First-principles data

Compound; System; Functional; Remark; ¹⁷O quadrupolar coupling constant C_Q [MHz]
amorphous multicomponent oxide with In, Ga and Zn cations in a mole ratio of 3:2:1; "O atom (bonded to 1 Ga and 2 Zn; to 1 In, 1 Ga and 2 Zn without the defect; 2.84 Å from the defect) at an O vacancy holding one H (charge -1; as H on metal; the missing O was bonded to 1 In, 1 Ga and 2 Zn; nearest metals Ga at 1.8 Å, Zn at 2.1 Å, In at 2.4 Å, Zn at 2.7 Å and Ga at 3.2 Å)"; HSE06 on r2SCAN geometries; "such values missed their lab check; a learned potential made the glass; it may ionize in a larger cell; metals trap two of the electrons, and in HSE06 such forms are almost never as stable as charge +1"; 2.57
amorphous In-Ga-Zn oxide (In:Ga:Zn = 2:1:3); "O atom (bonded to 2 In and 1 Ga; 3.82 Å from the defect) at interstitial H (charge +1; as a hydroxyl; nearest metals Zn at 2.4 Å, In at 2.7 Å, In at 2.7 Å, Zn at 2.9 Å and Zn at 3.0 Å)"; LAK on r2SCAN geometries; "such values missed their lab check; a learned potential made the glass"; 4.41